bare TiN(100) versus amorphous Si3N4 with 4.3 NH2 and 4.3 NH per nm², initial uptake of (2,4-dimethylpentadienyl)(ethylcyclopentadienyl)ruthenium after the inhibitor ethanol (100 Pa; a full layer wherever it stays), precursor at 10 Pa by transition-state theory on rev-vdW-DF2//r2SCAN+rVV10 (no better than guessing on published processes) (remark: this method missed its lab check on sticking probabilities; first steps on ideal surfaces, not a film's selectivity; one patch of a glass that a learned potential made; the limits are for a further step that takes 1 s or no time; the slab has a lower form; this approach missed its lab check on selectivity; uptake on Si3N4 is rough; uptake on TiN(100) is rough) -> lower limit of lg(r_TiN(100)/r_Si$_{3}$N$_{4}$) at 150 °C -68.9, upper estimate of the log10 relative uptake rate, TiN (100) versus Si$_{3}$N$_{4}$, at 150 °C -61.6